Simulation summary

r2SCAN-D4//ωB97X-D3(BJ) predicts that gaseous IrHCl (name: chlorohydridoiridium) (remark: not checked against measurements) has a vertical ionization energy of 9.01 eV, an adiabatic ionization energy of 8.92 eV, an adiabatic electron affinity of 2.68 eV and an anion vertical detachment energy of 2.97 eV.
CCSD(T)//ωB97X-D3(BJ) predicts that gaseous TiCpF (name: (cyclopentadienyl)fluorotitanium) (remark: not checked against measurements) has a vertical ionization energy of 6.61 eV, an adiabatic ionization energy of 6.46 eV and a vertical electron affinity of 0.35 eV.
PBE0-D3(BJ)//ωB97X-D3(BJ) predicts that gaseous Mo(CO)2(PH3) (name: dicarbonyl(phosphine)molybdenum) (remark: not checked against measurements) has a vertical ionization energy of 7.36 eV, a vertical electron affinity of 0.92 eV, an adiabatic electron affinity of 0.99 eV and an anion vertical detachment energy of 1.01 eV.
CCSD(T)//ωB97X-D3(BJ) gives gaseous CuCl (name: copper monochloride) a vertical ionization energy of 10.13 eV.
PBE0-D3(BJ)//ωB97X-D3(BJ) predicts that gaseous H3PO3 (name: phosphonic acid) has a vertical ionization energy of 11.33 eV.
r2SCAN-D4//ωB97X-D3(BJ) predicts that gaseous MoCp2(OMe) (name: bis(cyclopentadienyl)(methoxo)molybdenum) (remark: not checked against measurements) has a vertical ionization energy of 5.99 eV, an adiabatic ionization energy of 5.49 eV, a vertical electron affinity of 0.42 eV, an adiabatic electron affinity of 0.78 eV and an anion vertical detachment energy of 0.98 eV.
B2GP-PLYP-D3(BJ)//ωB97X-D3(BJ) predicts that gaseous NHtBu (name: tert-butylaminyl radical) (remark: not checked against measurements) has a vertical ionization energy of 9.86 eV, an adiabatic ionization energy (the cation is rearranged) of 4.92 eV, a vertical electron affinity of 0.58 eV and an anion vertical detachment energy of 0.81 eV.
ωB97M-V//ωB97X-D3(BJ) gives gaseous Si(NHMe) (name: (methylamido)silicon) (remark: not checked against measurements) a vertical ionization energy of 6.51 eV and an adiabatic ionization energy of 6.44 eV.
ωB97M-V//ωB97X-D3(BJ) gives gaseous PdBr2 (name: palladium dibromide) (remark: not checked against measurements) a vertical ionization energy of 9.76 eV, an adiabatic ionization energy (the cation is rearranged) of 9.07 eV, a vertical electron affinity of 2.97 eV, an adiabatic electron affinity of 4.30 eV and an anion vertical detachment energy of 4.47 eV.
ωB97M-V//ωB97X-D3(BJ) predicts that gaseous AlBrI (name: bromoiodoaluminium) (remark: not checked against measurements) has a vertical ionization energy of 8.15 eV, a vertical electron affinity of 2.03 eV, an adiabatic electron affinity of 2.68 eV and an anion vertical detachment energy of 3.09 eV.
CCSD(T)//ωB97X-D3(BJ) predicts that gaseous AlCl(NCO) (name: chloro(isocyanato)aluminium) (remark: not checked against measurements) has a vertical ionization energy of 8.71 eV, an adiabatic ionization energy of 7.70 eV, a vertical electron affinity of 1.88 eV, an adiabatic electron affinity of 2.41 eV and an anion vertical detachment energy of 2.96 eV.
B2GP-PLYP-D3(BJ)//ωB97X-D3(BJ) predicts that gaseous ZnH(OiPr) (name: hydrido(isopropoxo)zinc) (remark: not checked against measurements) has a vertical ionization energy of 9.54 eV and an adiabatic ionization energy of 9.12 eV.
B2GP-PLYP-D3(BJ)//ωB97X-D3(BJ) gives gaseous HfHCl2 (name: dichlorohydridohafnium) (remark: not checked against measurements) a vertical ionization energy of 7.97 eV, an adiabatic ionization energy of 7.56 eV, a vertical electron affinity of 1.02 eV, an adiabatic electron affinity of 1.06 eV and an anion vertical detachment energy of 1.15 eV.
PBE0-D3(BJ)//ωB97X-D3(BJ) gives gaseous Cu(acac)(CNMe) (name: (acetylacetonato)(methyl isocyanide)copper) (remark: not checked against measurements; the double hybrid and the other functionals disagree) a vertical ionization energy of 7.15 eV and an adiabatic ionization energy of 6.75 eV.
r2SCAN-D4//ωB97X-D3(BJ) gives gaseous MoO(OH)2 (name: dihydroxooxomolybdenum) (remark: not checked against measurements; a ground state's spin is unsure) a vertical ionization energy of 8.30 eV, an adiabatic ionization energy of 7.76 eV, a vertical electron affinity of 0.84 eV and an adiabatic electron affinity of 1.15 eV.
PBE0-D3(BJ)//ωB97X-D3(BJ) gives gaseous GeH2(NH2) (name: amidodihydridogermanium) (remark: not checked against measurements) a vertical ionization energy of 7.81 eV, an adiabatic ionization energy of 6.89 eV, a vertical electron affinity of 0.54 eV, an adiabatic electron affinity of 1.30 eV and an anion vertical detachment energy of 2.09 eV.
r2SCAN-D4//ωB97X-D3(BJ) gives gaseous CF3CH2I (name: 1,1,1-trifluoro-2-iodoethane) (remark: this method's mean absolute error is over its lab check's limit) a vertical ionization energy of 9.81 eV.
r2SCAN-D4//ωB97X-D3(BJ) predicts that gaseous Mo(CO)2(PF3) (name: dicarbonyl(trifluorophosphine)molybdenum) (remark: not checked against measurements) has a vertical ionization energy of 8.42 eV, an adiabatic ionization energy of 8.13 eV, a vertical electron affinity of 1.36 eV, an adiabatic electron affinity of 1.50 eV and an anion vertical detachment energy of 1.54 eV.
ωB97M-V//ωB97X-D3(BJ) predicts that gaseous GaHBr2 (name: dibromohydridogallium) has a vertical ionization energy of 10.68 eV.
r2SCAN-D4//ωB97X-D3(BJ) predicts that gaseous AlCl2(NH2) (name: amidodichloroaluminium) (remark: this method's mean absolute error is over its lab check's limit) has a vertical ionization energy of 10.15 eV.
PBE0-D3(BJ)//ωB97X-D3(BJ) predicts that gaseous ZrCl3Br (name: bromotrichlorozirconium) has a vertical ionization energy of 10.99 eV.
r2SCAN-D4//ωB97X-D3(BJ) predicts that gaseous ZnEt(OH) (name: ethyl(hydroxo)zinc) (remark: not checked against measurements) has a vertical ionization energy of 9.60 eV and an adiabatic ionization energy of 9.11 eV.
B2GP-PLYP-D3(BJ)//ωB97X-D3(BJ) predicts that gaseous YH3 (name: yttrium trihydride) (remark: not checked against measurements) has a vertical ionization energy of 9.44 eV, an adiabatic ionization energy (the cation is rearranged) of 7.40 eV, a vertical electron affinity of 0.56 eV, an adiabatic electron affinity of 0.84 eV and an anion vertical detachment energy of 0.96 eV.
r2SCAN-D4//ωB97X-D3(BJ) gives gaseous SnHEt (name: ethylhydridotin) (remark: not checked against measurements) a vertical ionization energy of 8.06 eV, an adiabatic ionization energy of 7.72 eV, a vertical electron affinity of 1.06 eV, an adiabatic electron affinity of 1.15 eV and an anion vertical detachment energy of 1.15 eV.
B2GP-PLYP-D3(BJ)//ωB97X-D3(BJ) gives gaseous GeMe3(OSiMe3) (name: trimethyl(trimethylsiloxy)germane) (remark: not checked against measurements) a vertical ionization energy of 9.59 eV and an adiabatic ionization energy of 8.77 eV.
ωB97M-V//ωB97X-D3(BJ) predicts that gaseous CI3 (name: triiodomethyl radical) (remark: not checked against measurements) has a vertical ionization energy of 7.54 eV, a vertical electron affinity of 1.39 eV, an adiabatic electron affinity of 2.38 eV and an anion vertical detachment energy of 3.14 eV.
B2GP-PLYP-D3(BJ)//ωB97X-D3(BJ) gives gaseous Zr(vinyl)Cl3 (name: trichloro(vinyl)zirconium) (remark: not checked against measurements) a vertical ionization energy of 10.50 eV, an adiabatic ionization energy of 9.37 eV, a vertical electron affinity of 0.56 eV, an adiabatic electron affinity of 1.24 eV and an anion vertical detachment energy of 1.63 eV.
r2SCAN-D4//ωB97X-D3(BJ) gives gaseous WH2 (name: tungsten dihydride) (remark: not checked against measurements) a vertical ionization energy of 8.47 eV, an adiabatic ionization energy (the cation is rearranged) of 8.42 eV, a vertical electron affinity of 0.61 eV, an adiabatic electron affinity of 0.72 eV and an anion vertical detachment energy of 2.00 eV.
ωB97M-V//ωB97X-D3(BJ) predicts that gaseous SiFI3 (name: fluorotriiodosilane) has a vertical ionization energy of 9.69 eV and an adiabatic ionization energy of 9.44 eV.
B2GP-PLYP-D3(BJ)//ωB97X-D3(BJ) gives gaseous PtO(OH) (name: hydroxooxoplatinum) (remark: not checked against measurements; spin-contaminated) a vertical ionization energy of 10.72 eV, a vertical electron affinity of 2.52 eV and an adiabatic electron affinity of 2.98 eV.
ωB97M-V//ωB97X-D3(BJ) gives gaseous B(vinyl)Cl2 (name: dichloro(vinyl)borane) (remark: not checked against measurements) a vertical ionization energy of 10.72 eV, an adiabatic ionization energy of 10.12 eV, a vertical electron affinity of 0.31 eV, an adiabatic electron affinity of 0.66 eV and an anion vertical detachment energy of 0.86 eV.
r2SCAN-D4//ωB97X-D3(BJ) predicts that gaseous HfF(NH2) (name: amidofluorohafnium) (remark: not checked against measurements; the spin-orbit correction may lower a closed shell slightly too much) has a vertical ionization energy of 7.06 eV, an adiabatic ionization energy of 6.68 eV, a vertical electron affinity of 0.46 eV and an adiabatic electron affinity of 0.48 eV.